{"compound": "GdYO₂", "space_group": "P6₃/mmc", "method": "r2SCAN", "formation energy [eV per atom]": -3.10}
{"compound": "Hf₃Zr₂N₄", "space_group": "C2/m", "method": "r2SCAN", "formation energy [eV per atom]": -1.73}
{"compound": "Y₂PI₂", "space_group": "R3̄m", "method": "r2SCAN+rVV10", "formation energy [eV per atom]": -1.77}
{"compound": "Ni7Cu2", "space_group": "P-31m", "method": "r2SCAN", "formation energy [eV per atom]": 0.04}
{"compound": "Sc₅Si₆", "space_group": "Cmmm", "method": "r2SCAN+rVV10", "formation energy [eV per atom]": -0.78}
{"compound": "Pr2HgO2", "space_group": "I4/mmm", "method": "r2SCAN", "formation energy [eV per atom]": -2.55}
{"compound": "Sr₂IrO₅", "space_group": "Pnma", "method": "r2SCAN", "formation energy [eV per atom]": -2.06}
{"compound": "In₁₆Nb₁₅WO₄₈", "space_group": "P1", "method": "r2SCAN+rVV10", "formation energy [eV per atom]": -2.27}
{"compound": "Sn₂Sb₂Se₅", "space_group": "P3̄m1", "method": "r2SCAN+rVV10", "formation energy [eV per atom]": -0.34, "measured": "Sn2Sb2Se5 (phase not stated): formation enthalpy -338.6 kJ/mol (298 K, EMF)"}
{"compound": "SmInS₃", "space_group": "Pnma", "method": "HSE06", "formation energy [eV per atom]": -1.43}
{"compound": "NdPdAs", "space_group": "P6₃/mmc", "method": "r2SCAN", "formation energy [eV per atom]": -1.32}
{"compound": "tetragonal TmAgTe₂", "method": "r2SCAN", "formation energy [eV per atom]": -1.06}